DFT-LDA gives a two-dimensional crystal of HfSSe an ionization potential (IP) of 5.99 eV.
GGA-PBEsol gives an ordered Hg0.5Zn0.5S(11-20) slab in R3m (4.0 Å thick film) an ionization potential (IP) of 5.89 eV.